ScGa(CN2)3 (space group P-6c2) | DD-r²SCANH with spin-orbit coupling | excess of the smallest direct bandgap over the fundamental bandgap at the DD-r2SCANH level 0.12 eV
BI3 (space group P63/m) | DD-r²SCANH with spin-orbit coupling | excess of the smallest direct bandgap over the fundamental bandgap at the DD-r2SCANH level 0.07 eV
AgGaGeSe4 (space group I-4) | DD-r²SCANH with spin-orbit coupling | excess of the smallest direct bandgap over the fundamental bandgap at the DD-r2SCANH level 0.00 eV
KPb(CO3)F (space group P-6m2) | DD-r²SCANH with spin-orbit coupling | excess of the smallest direct bandgap over the fundamental bandgap at the DD-r2SCANH level 0.00 eV
CaMgTi2O6 (space group R-3) | DD-r²SCANH | excess of the smallest direct bandgap over the fundamental bandgap at the DD-r2SCANH level 0.00 eV
LiGe2N3 (space group Cmc21) | DD-r²SCANH with spin-orbit coupling | excess of the smallest direct bandgap over the fundamental bandgap at the DD-r2SCANH level 0.00 eV
MgSc2O4 (space group Fd-3m) | DD-r²SCANH | excess of the smallest direct bandgap over the fundamental bandgap at the DD-r2SCANH level 0.00 eV
AcCl3 (space group P63/m) | DD-r²SCANH with spin-orbit coupling | excess of the smallest direct bandgap over the fundamental bandgap at the DD-r2SCANH level 0.00 eV
CuC4N3 (space group Fdd2) | DD-r²SCANH with spin-orbit coupling | excess of the smallest direct bandgap over the fundamental bandgap at the DD-r2SCANH level 0.45 eV
BaSrNH (space group P3m1) | DD-r²SCANH with spin-orbit coupling | excess of the smallest direct bandgap over the fundamental bandgap at the DD-r2SCANH level 0.16 eV
δ-ZnCl2 | DD-r²SCANH with spin-orbit coupling | excess of the smallest direct bandgap over the fundamental bandgap at the DD-r2SCANH level 0.00 eV
KAsSe2 (space group C2/c) | DD-r²SCANH with spin-orbit coupling | excess of the smallest direct bandgap over the fundamental bandgap at the DD-r2SCANH level 0.11 eV
ordered SrSn0.5Ge0.5O3 (space group I4/m) | DD-r²SCANH with spin-orbit coupling | excess of the smallest direct bandgap over the fundamental bandgap at the DD-r2SCANH level 0.00 eV
Li2CeBr2Cl4 (space group C2/m) | DD-r²SCANH with spin-orbit coupling | excess of the smallest direct bandgap over the fundamental bandgap at the DD-r2SCANH level 0.05 eV
RbBaBr3 (space group R3c) | DD-r²SCANH with spin-orbit coupling | excess of the smallest direct bandgap over the fundamental bandgap at the DD-r2SCANH level 0.00 eV
NaTaO3 (space group R3m) | DD-r²SCANH with spin-orbit coupling | excess of the smallest direct bandgap over the fundamental bandgap at the DD-r2SCANH level 0.74 eV
Ba3SnS4 (space group R3m) | DD-r²SCANH with spin-orbit coupling | excess of the smallest direct bandgap over the fundamental bandgap at the DD-r2SCANH level 0.02 eV
Hf3GeO8 (space group P2/c) | DD-r²SCANH with spin-orbit coupling | excess of the smallest direct bandgap over the fundamental bandgap at the DD-r2SCANH level 0.05 eV
NaYS2 (space group R-3m) | DD-r²SCANH with spin-orbit coupling | excess of the smallest direct bandgap over the fundamental bandgap at the DD-r2SCANH level 0.92 eV
BaSn(BO3)2 (space group R-3) | DD-r²SCANH with spin-orbit coupling | excess of the smallest direct bandgap over the fundamental bandgap at the DD-r2SCANH level 0.28 eV
Sr2PbWO6 (space group P21/c) | DD-r²SCANH with spin-orbit coupling | excess of the smallest direct bandgap over the fundamental bandgap at the DD-r2SCANH level 0.06 eV
PbBeGeO4 (space group R3) | DD-r²SCANH with spin-orbit coupling | excess of the smallest direct bandgap over the fundamental bandgap at the DD-r2SCANH level 0.02 eV
Ag2SiP2 (space group I-42d) | DD-r²SCANH with spin-orbit coupling | excess of the smallest direct bandgap over the fundamental bandgap at the DD-r2SCANH level 0.02 eV
YZnPO (space group R-3m) | DD-r²SCANH with spin-orbit coupling | excess of the smallest direct bandgap over the fundamental bandgap at the DD-r2SCANH level 0.06 eV
KCuTe (space group P63/mmc) | DD-r²SCANH with spin-orbit coupling | excess of the smallest direct bandgap over the fundamental bandgap at the DD-r2SCANH level 0.00 eV
Sr2H2IBr (space group P21/m) | DD-r²SCANH with spin-orbit coupling | excess of the smallest direct bandgap over the fundamental bandgap at the DD-r2SCANH level 0.00 eV
Li2ZnCl4 (space group Fd-3m) | DD-r²SCANH with spin-orbit coupling | excess of the smallest direct bandgap over the fundamental bandgap at the DD-r2SCANH level 0.00 eV
zircon-type YAsO4 (space group I41/amd) | DD-r²SCANH with spin-orbit coupling | excess of the smallest direct bandgap over the fundamental bandgap at the DD-r2SCANH level 0.00 eV
CaGa2As2 (space group R-3m) | DD-r²SCANH with spin-orbit coupling | excess of the smallest direct bandgap over the fundamental bandgap at the DD-r2SCANH level 0.05 eV
In2SiF6 (space group P-3m1) | DD-r²SCANH with spin-orbit coupling | excess of the smallest direct bandgap over the fundamental bandgap at the DD-r2SCANH level 0.21 eV
Ag2ZrBr6 (space group C2/m) | DD-r²SCANH with spin-orbit coupling | excess of the smallest direct bandgap over the fundamental bandgap at the DD-r2SCANH level 0.04 eV
Na2TlAgF6 (space group R3) | DD-r²SCANH with spin-orbit coupling | excess of the smallest direct bandgap over the fundamental bandgap at the DD-r2SCANH level 0.00 eV